With r²SCAN molecular dynamics, we obtain for the recoil ejection of H from the surface of β-phase Si3N4(0001) with Si–H at 6.0 per nm² and NH at 6.0 per nm² (kick along the outward normal to the H atom, which has 1 H-N bond to the surface and lies 0.37 Å below the highest atom, 1.50 nm² cell at 0 K) (remark: not checked against measurements; from the kinematics of one elastic head-on hit from behind, so not a sputtering threshold) a kinematic minimum of the He ion energy for producing the threshold recoil of 7.92 eV, a kinematic minimum of the Ne ion energy for producing the threshold recoil of 28.1 eV, a kinematic minimum of the Ar ion energy for producing the threshold recoil of 53.0 eV, a kinematic minimum of the Kr ion energy for producing the threshold recoil of 108 eV, a kinematic minimum of the Xe ion energy for producing the threshold recoil of 168 eV and a lowest primary electron energy able to impart the threshold recoil of 2.34 keV.
With rev-vdW-DF2, we obtain for adsorbed CH3CH(CH3)NH → adsorbed CH3CH(CH3)N + adsorbed H on η2-CuAl(001) with Al/Cu termination, lattice axes labelled so that b < c < a (remark: not checked against measurements) an energy change of the surface reaction, each species adsorbed on its own of 0.75 eV.
With r²SCAN+rVV10 in VASP, we obtain for aniline adsorbed on chlorinated α-Al2O3(0001), with 5.1 terminal Cl and 5.1 bridging OH per nm² (coverage 0.73 per nm², intact) (remark: not checked against measurements; distant slab atoms move, so it may depend on the cell's size; at best metastable, as a reacted form is lower in r2SCAN+rVV10) an adsorption energy E_ads (negative = exothermic) of -0.88 eV.
Calculations on a complex of a magnesium atom occupying a hafnium lattice site and a silicon atom occupying a hafnium lattice site in monoclinic hafnium oxide (charge -1, spin 1/2, about C1 symmetry, nucleus: Mg with 6 O at 2.06 to 2.30 Å, part of the defect, 3.1 Å from the atom with the most spin) with PBEsol on HSE06 geometries (remark: this charge is never the stable one; the isotropic part lacks core polarization) yield an isotropic hyperfine constant a(²⁵Mg) of 0.00 MHz and an anisotropic ²⁵Mg hyperfine coupling constant b (A∥ = a + 2b) of -0.12 MHz.
Calculations on aqueous-phase Si–O hydrolysis of the borosilicate glass model SiF3–OB(OH)2 with H3O⁺ as the acid (3 further explicit waters, etchant at 1 mol/L, associative path) with ωB97M-V/SMD//B3LYP-D4 (remark: this method missed its lab check; probably too high, as the hydronium must stay beside the bond) yield a G_rel of the reactant complex (RC) at 25 °C, with the infinitely separated reactants set to zero of 40.6 kJ mol⁻¹, a TS2 free energy referenced to the free reactants (H-transfer step, T = 25 °C) of 57.7 kJ mol⁻¹, a ΔG(separated reactants → adduct Int2) at 25 °C of 55.5 kJ mol⁻¹ and a ΔG‡ for H transfer via TS3 measured from the separated reactants at 25 °C of 58.0 kJ mol⁻¹.
Calculations on an O atom (neighbours Ga at 1.81 Å (which has 4 O), Zn at 1.90 Å (4 O), Zn at 1.97 Å (5 O); 2.46 Å from the defect) at an O vacancy with two H 3.8 and 4.0 Å away (charge +1; as unbonded H and H on metal; the missing O was bonded to 3 Ga; the metals nearest to the vacant site are Ga at 1.7 Å, Ga at 2.1 Å, Ga at 2.5 Å, Ga at 3.0 Å and Ga at 3.4 Å) in gallium zinc oxide (amorphous, 5 Ga per 1 Zn) with r2SCAN (remark: a learned potential made the glass; this form is never the stable one in HSE06) yield an isotropic component of the ¹⁷O hyperfine tensor of -20.7 MHz, a smallest-magnitude principal value of the ¹⁷O hyperfine tensor of -10.0 MHz, an intermediate-magnitude principal value of the ¹⁷O hyperfine tensor of -10.1 MHz and a ¹⁷O HFC tensor principal value of greatest magnitude of -42.1 MHz.
With RPBE, we obtain for W on the Co site at the Σ5 (310)[001] symmetric tilt GB in CaF₂-type CoSi2 (1.12 solute atoms per nm²) (remark: not checked against measurements; a lower structure may exist; a lower, rearranged form isn't counted) an E_seg at the most stable site vs. the same site type in bulk CoSi2 (negative if bound) of -1.99 eV.
Calculations on an O atom (bonded to 3 Ga at 1.83 to 1.92 Å) in amorphous Ga2O3 (defect-free, quenched sample 8) with r2SCAN (remark: such values missed their lab check; a learned potential made the glass) yield a NQCC C_Q for ¹⁷O of 4.68 MHz and an asymmetry parameter η of the electric field gradient tensor of 0.41.
With HISS, we obtain for the nitrogen vacancy with an added fluorine atom near the interface of Si3N4 deposited on the polar faces of Al0.25Ga0.75N (1.4 Å into the Al0.25Ga0.75N from interface 1, the metal face, (0001), of Al0.25Ga0.75N against Si3N4) (remark: one site in one model; the same calculation in HSE06 missed its lab check) an ε(+2/0) − E_VBM, Al0.25Ga0.75N of 3.30 eV.
With rev-vdW-DF2, we obtain for the ML ZrSe2/ML In2S3 vdW heterostructure (In2S3 in the polar α-In2Se3 phase) (1×1 on 1×1 cells, the polar layer strained to fit, as the polar layer's dipole switches from away from ZrSe2 to toward it) (remark: not checked against measurements; rough, as the gap is nearly or fully closed) a change in the electric potential rise from the lower to the upper vacuum region of 2.813 V.
With rev-vdW-DF2//r²SCAN+rVV10, we obtain for the reaction Cu(acac)2 → Cu(acac)* + acac* (dissociative adsorption) on bare Pt(111) (1.07 nm² cell) (remark: r2SCAN+rVV10 missed its lab check on barriers; a higher saddle may lie on the way; crowded by its periodic images; its electronic state is in doubt; the saddle covers only a later part of the step) an E_a from the adsorbed state of 0.52 eV and a TS energy vs. separated reactants of -1.74 eV.
With CCSD(T)//ωB97X-D3(BJ), we obtain for the gas-phase reaction WH2(CH3)4 + H2 → WH3(CH3)3 + CH4 (remark: the same calculation in ωB97M-V missed its lab check on transition metals' reaction enthalpies) a molar reaction enthalpy Δ_rH at T = 298 K of -69.6 kJ mol⁻¹.
Calculations on interstitial oxygen in amorphous In2O3 with HSE06 (relaxed in HSE06) (remark: a learned potential made the glass; not checked against measurements, and a related check on crystals missed) yield a site-to-site σ of the effective U of 0.39 eV.
With ωB97M-V//ωB97X-D3(BJ), we obtain for the gas-phase ligand exchange Pt(MeCp)(CH3)3 + Al(C2H5)3 → Pt(C2H5)(MeCp)(CH3)2 + Al(C2H5)2(CH3) (remark: not checked against measurements; a lower saddle may exist) an enthalpy of the singlet transition state for step 1 of 2 relative to the separated reactants at 298 K of 63.9 kJ mol⁻¹.
Calculations on the reaction O-H* + WF6 → O-WF5* + HF (first ligand exchange) on monoclinic ZrO2(-111) hydroxylated to 2.3 terminal OH/nm² and 2.3 bridging OH/nm², with 2.3 H2O/nm² (1.33 nm² cell) with RPBE//r²SCAN+rVV10 (remark: r2SCAN+rVV10 missed its lab check on barriers; a higher saddle may lie on the way; the saddle covers only a later part of the step; the saddle covers only part of the step) yield a transition-state energy relative to the adsorbed products of 0.67 eV.
Calculations on one impact of a neutral 25 eV Ar atom on H-terminated Si(100)-(2×1) with 3.4 H per nm² replaced by F (incident along the normal, on a line that passes 1.44 Å from F 1.5 Å above the top and 1.75 Å from Si at the top, slab at 0 K, depths below the host's highest atom, negative above it) with r²SCAN molecular dynamics (remark: one trajectory, not a mean) yield a distance between the projectile and the closest atom at time 1.2 fs of 3.22 Å, a distance between the projectile and the closest atom at time 7.1 fs of 2.65 Å, a distance between the projectile and the closest atom at time 13 fs of 2.15 Å, a distance between the projectile and the closest atom at time 19 fs of 1.84 Å, a distance between the projectile and the closest atom at time 25.4 fs of 1.94 Å and a distance between the projectile and the closest atom at time 32.1 fs of 2.46 Å.